Simulation summary

| Compound | Symmetry | Method | Calculated band gap [eV] |
|---|---|---|---|
| LiBeH3 | R-3 | DD-RSH-CAM | 7.2 |
| YF3 | P6_3cm | r2SCAN0 | 11.5 |